Computed values

Task: estimate the r²SCAN+D3(BJ) result for C2H4N2Te2 in P21/c.
Answer: average Te-site bond length (first coordination sphere) 2.018 Å

Q: What does r2SCAN give for Ag6AsPTe8 in Pm (remark: doubtful: the result may have an error that comes from the set-up or the analysis)?
A: The average Te-site bond length (first coordination sphere) is 2.689 Å.

Task: estimate the r2SCAN result for Tl4C2Te5Se in C2.
Answer: average Te-site bond length (first coordination sphere) 2.076 Å

Task: estimate the HSE06 result for Ag2SiTe3 in Cc.
Answer: average Te-site bond length (first coordination sphere) 2.657 Å

Q: What does HSE06 give for K2Li2HfTe4 in C2/m?
A: The average Te-site bond length (first coordination sphere) is 2.815 Å.

Q: What does HSE06+D3 give for C2H10N2OTe3W in P21/c?
A: The average Te-site bond length (first coordination sphere) is 2.670 Å.